4H-SiC (P63mc) with V on 2.78% of the C sites (1.3×10²¹ cm⁻³), periodic array of neutral dopants, site beside 4 Si (hexagonal), at the undoped r2SCAN lattice, site symmetry m, no spin-orbit coupling by HSE06 on r2SCAN geometries (remark: not checked against measurements; another form is close in energy, and other methods may prefer it) => theoretical centroid of the third-lowest majority-spin gap impurity band relative to E_VBM 1.17 eV, theoretical bottom of the third-lowest majority-spin impurity band in the gap (above the valence band edge) 1.01 eV, theoretical top of the third-lowest majority-spin impurity band in the gap (above the valence band edge) 1.28 eV, degree of filling of the third-lowest majority-spin impurity band in the band gap 100 %, share on V of the third-lowest majority-spin impurity band in the gap 73 %, share on V's neighbors of the third-lowest majority-spin impurity band in the gap 6 %